Computed values

Task: estimate the GGA-PBEsol result for Pb2SbNbO6 (Pmm2, No. 25).
Answer: formation energy from the elements -1.70 eV atom⁻¹